Compound & Space group & Case & Theory & Remark & Result \\
\hline
chain-C6 adsorbed on Si-terminated C54-TiSi2(111) & - & chain-C6: a chain of bare carbon atoms & rev-vdW-DF2 & this method missed its lab check; the surface itself rearranges & formation energy ΔEf with respect to gaseous CH₄ and H₂ 9.79 eV \\
gas-phase dissociative electron attachment e⁻ + In(CH2tBu)Cl2 → InCl2⁻ + CH2tBu & - & - & r2SCAN-D4//ωB97X-D3(BJ) & not checked against measurements & Eth (thermochemical, 0 K) -0.82 eV \\
amorphous In-Ga-Zn oxide (In:Ga:Zn = 2:1:1) & - & Ga atom (with a share of the trapped electrons; neighbours O at 1.86, 1.93 and 1.97 Å; nearest metal In at 2.76 Å; 3.13 Å from the defect) at interstitial H (charge -1; as a hydroxyl; nearest metals Zn at 2.5 Å, Ga at 2.8 Å, In at 2.8 Å, In at 3.0 Å and In at 3.0 Å) & HSE06 ΔSCF on r2SCAN geometries & not checked against measurements; a learned potential made the glass; it may ionize in a larger cell; metals trap two of the electrons, and in HSE06 such forms are almost never as stable as charge +1; without the cell's charged background, about 0.2 eV higher per unit of positive charge & XPS chemical shift ΔEb of the Ga 2p level relative to its mean in the defect-free film -0.52 eV \\
Mo(CH2CHCH2)Cp(CO) adsorbed on Mo(111) & - & - & rev-vdW-DF2 & - & shortest Mo_ads–Mo_surf distance 2.63 Å; shortest C–Mo bond length between adsorbate and surface 2.06 Å; shortest H–Mo bond length between adsorbate and surface 2.06 Å; shortest O–Mo bond length between adsorbate and surface 2.21 Å; longest molybdenum-carbon bond length in the adsorbate 2.50 Å; longest carbon-hydrogen bond length in the adsorbate 1.17 Å \\
As-substituted 2H-WS₂ (P63/mmc, 2.08% of S replaced, N_As = 7.7×10²⁰ cm⁻³) & - & bulk layered crystal, periodic array of neutral dopants, at the undoped r2SCAN+rVV10 lattice, site symmetry 3m & r2SCAN+rVV10 & not checked against measurements & average As nearest-neighbor distance 2.537 Å; deviation of the arsenic position from the ideal site 0.19 Å; average first-nearest-neighbor (1NN) distance at the host site prior to substitution 2.409 Å \\
cubic PdAl & P2₁3 & (201) facet, outer planes as cut: Pd/Pd/Pd/Pd at depths of 0.0/0.2/0.6/0.8 Å & RPBE//rev-vdW-DF2 & not checked against measurements & electron work function 4.13 eV \\
dipolar dissociation (DD) channel e⁻ + InH₂(NH₃) → H⁻ + [InH(NH₃)]⁺ + e⁻ (gas phase) & - & - & CCSD(T)//ωB97X-D3(BJ) & not checked against measurements & Eth (thermochemical, 0 K) 7.86 eV \\
the gas-phase dissociative ionization e⁻ + IrCl(PF3) → Ir(PF3)⁺ + Cl + 2 e⁻ & - & - & CCSD(T)//ωB97X-D3(BJ) & not checked against measurements & Eth (thermochemical, 0 K) 11.62 eV \\